{"compound": "Ag2Ga2S3Te", "space_group": "C2", "method": "MACE-MPA-0 (machine-learned potential)", "G_VRH [GPa]": 16.11, "Hill Young's modulus EH [GPa]": 43.37, "highest phonon frequency at q = 0 for the cell used in the calculation [cm^-1]": 314.7, "Poisson's ratio (Voigt–Reuss–Hill average)": 0.346, "polycrystalline longitudinal sound velocity [km/s]": 3.723, "vt (polycrystal) [km/s]": 1.808}
{"compound": "chalcopyrite ZnSiSb2", "method": "hybrid DFT (HSE06)", "computed Eg [eV]": 1.15}
{"compound": "SbAsP2", "space_group": "Cm, #8", "method": "DFT (LDA)", "remark": "doubtful: it relaxed to a cell whose proportions differ from the given one's by over 8%", "computed Eg [eV]": 0.00}
{"compound": "TiNb3", "space_group": "P4/mmm, #123", "method": "revTPSS", "density of states within about 0.2 eV of the Fermi energy [states/eV per atom]": 1.647, "average band velocity magnitude at EF [10⁵ m/s]": 4.030}
{"compound": "YGaF6", "space_group": "Fm-3m, #225", "method": "DFT (r2SCAN)", "lattice parameter a [angstrom]": 8.111, "D_calc [g/cm³]": 3.393, "average nearest-neighbor distance ⟨dNN⟩ [angstrom]": 1.921}
{"compound": "SnSiSe3", "space_group": "R-3", "method": "DFT (r2SCAN)", "remark": "doubtful: it relaxed to a cell whose proportions differ from the given one's by over 8%", "second-order elastic constant C33 [GPa]": 11.75, "second-order elastic constant C44 [GPa]": 5.23, "highest phonon frequency at q = 0 for the cell used in the calculation [cm^-1]": 387.9, "Poisson's ratio (Voigt–Reuss–Hill average)": 0.279, "polycrystalline longitudinal sound velocity [km/s]": 2.900, "vt (polycrystal) [km/s]": 1.605}
{"compound": "RbBaP", "space_group": "P6_3/mmc, #194", "method": "hybrid DFT (HSE06)", "E_f [eV per atom]": -0.72}
{"compound": "InB4P2Sb3", "space_group": "R3m, #160", "system": "pressure: 4 GPa", "method": "TPSS", "density of states within about 0.2 eV of the Fermi energy [states/eV per atom]": 0.098}